First-principles data

Formula & Case & Functional & Remark & log₁₀ of the first-order rate constant for reaction from the adsorbed state, in s⁻¹, at 100 °C & log₁₀ of the first-order rate constant for reaction from the adsorbed state, in s⁻¹, at 200 °C & log₁₀ of the first-order rate constant for reaction from the adsorbed state, in s⁻¹, at 300 °C & log₁₀ of the first-order rate constant for reaction from the adsorbed state, in s⁻¹, at 400 °C \\
\hline
H-terminated Si(100)-(2×1) with one H per dimer atom & reaction Si-H* + Hf(NEtMe)4 → Si-NEtMe* + HfH(NEtMe)3 (ligand's swap with surface hydrogen), A = 1.18 nm² per surface cell & transition-state theory on rev-vdW-DF2//r²SCAN+rVV10 & not checked against measurements; crowded by its periodic images; the products lie above the transition state & 0.5 & 3.1 & 4.7 & 5.9 \\